When Cs2PuBr4F2 (space group P-1) is calculated with r2SCAN+U, the nearest-neighbour Pu–F distance is 2.10 angstrom, the nearest-neighbour Pu–Br distance is 2.80 angstrom and the nearest-neighbour Cs–F distance is 3.10 angstrom.
We ran r²SCAN on hexagonal BaCrS3 (space group P6_3/mmc, no. 194) and found that its nearest-neighbour Cr–S distance is 2.36 angstrom and its nearest-neighbour Ba–S distance is 3.36 angstrom.